With DFT (PBE), we obtain for the (11-20) surface of ZrMoN2 in P-6m2 (4.5 Å film) a surface energy per unit area of 1.5 J m-2.